| Compound | Case | Theory | Remark | Impurity segregation energy from substitutional solution in bulk ruthenium, energetically most favourable site (negative if bound) [eV] |
|---|---|---|---|---|
| hcp Ru (10-12)[1-210] symmetric tilt grain boundary containing Re | 0.69 nm² per solute atom | DFT (PBEsol) | the same calculation in r2SCAN missed its lab check | -0.05 |